Simulation summary

compound; symmetry; method; spectral reflectance R(λ) at 450 nm [%]; spectral reflectance R(λ) at 550 nm [%]; spectral reflectance R(λ) at 633 nm [%]; spectral reflectance R(λ) at 650 nm [%]
AgAl2Ni3Zr2; P3m1; DFT (r2SCAN); 48; 49; 45; 44
LuRhGe; Pnma; DFT (r2SCAN); 43; 45; 42; 43